Calculated properties

ZrNi₄Ag (space group F-43m, no. 216), (001) biaxial strain, ε = +2.4%
functional: DFT (LDA)
density of states within about 0.2 eV of the Fermi level: 0.717 states/eV per atom
energy relative to the unstrained cell: 15.70 meV/atom
mean in-plane stress, positive in tension: 8.180 GPa

MgBeSn₂As₄ (space group I-4, no. 82)
functional: DFT-r2SCAN
theoretical smallest direct gap: 0.905 eV

CaIrPtSi₂ (space group I-4m2, no. 119)
functional: DFT-HSE06
energy of formation: -1.01 eV per atom

In₄PAsBi₂ (space group P-42m, no. 111)
functional: DFT-PBEsol
theoretical band gap: 0.00 eV

In3AlAs3Bi (space group R3m)
functional: r2SCAN+D4
remark: doubtful: it includes the strain energy of another functional's geometry
energy of formation: -0.25 eV per atom

TaSi2C3 (space group P3m1), -1% uniaxial strain along [0001]
functional: DFT-PBEsol
lowest optical phonon at the zone centre (negative if imaginary): 84.07 cm⁻¹

Zr₂Si (space group I4/mcm, no. 140), (001) biaxial strain, ε = -1.6%
functional: DFT-PBEsol
lowest optical phonon at the zone centre (negative if imaginary): 139.1 cm⁻¹

LaIr₂Al₂ (space group I4/mmm, no. 139)
functional: vdW-DF
remark: doubtful: it includes the strain energy of another functional's geometry
energy of formation: -0.89 eV per atom

Na3Hg2In3Te8 (space group P-4)
functional: MACE-MPA-0 (machine-learned potential)
remark: without LO-TO splitting
top optical phonon: 178 cm⁻¹

W3TaRh2 (space group Fmm2)
functional: DFT-PBEsol
energy of formation: 0.05 eV per atom

SrPb₅Si₂Cl₄ (space group C2/m, no. 12)
functional: PET-MAD-S 1.6 (machine-learned potential)
highest zone-centre vibration of the computed cell: 314.1 cm⁻¹

WVGeSi3 (space group Amm2)
functional: PET-MAD-S 1.6 (machine-learned potential)
remark: without LO-TO splitting
top optical phonon: 420 cm⁻¹

ordered PbSe₀.₆Te₀.₄ (space group Immm, no. 71), external pressure of 4 GPa
functional: DFT-PBEsol
volume: 28.3 Å³ per atom

BaSr2Zn (space group P4mm)
functional: PET-OMAD-S (machine-learned potential)
shear modulus (Hill average): 10.75 GPa
Young's modulus (Hill average): 25.91 GPa
elastic constant C11: 34.22 GPa
elastic constant C12: 4.34 GPa
elastic constant C13: 8.21 GPa
elastic constant C33: 22.91 GPa

Ta₂NbPt (space group Fm-3m, no. 225)
functional: TPSS
density of states within about 0.2 eV of the Fermi level: 0.998 states/eV per atom
mean Fermi velocity: 3.425 10⁵ m/s

Zr₆WPt (space group I4/mmm, no. 139)
functional: MACE-MPA-0 (machine-learned potential)
volume: 20.8 Å³ per atom

rhombohedral LiNbO₃ (space group R3c, no. 161), -1.2% strain applied along the [0001] axis
functional: optPBE-vdW
energy relative to the unstrained cell: 1.024 meV/atom
uniaxial stress, positive in tension: -2.284 GPa

Zr₃Rh₂AuAl₃ (space group P-62m, no. 189)
functional: PET-MAD-S 1.6 (machine-learned potential)
energy of formation: -0.84 eV per atom

PtGe2 (space group Pnnm)
functional: DFT-r2SCAN
electron-phonon coupling constant λ: 0.454
electrons' mean free path at 300 K: 6.818 nm

FrCs₅H₂F₄ (space group C2/m, no. 12)
functional: DFT-r2SCAN
static permittivity: 8.7

In₄P₂AsSb (space group P-42m, no. 111)
functional: DFT-PBEsol
bulk modulus: 56 GPa

Hf4AsGeN2 (space group P-6m2)
functional: MACE-MPA-0 (machine-learned potential)
elastic constant C44: 97.69 GPa
Poisson's ratio (Hill average): 0.318
longitudinal speed of sound in a polycrystal: 4.486 km/s
transverse speed of sound in a polycrystal: 2.319 km/s
elastic Debye temperature: 311.1 K

Rh2O3(II)-type In₂O₃, +3% biaxial strain parallel to (010), zero out-of-plane strain
functional: PET-OMat-S (machine-learned potential)
lowest optical phonon at the zone centre (negative if imaginary): 88.67 cm⁻¹

AgMgZn4 (space group P-6)
functional: MACE-MPA-0 (machine-learned potential)
remark: doubtful: the cell and its end members may not have kept one structure
energy of mixing from AgZn5 and AgMg5 in the P-62m structure: -40.02 meV/atom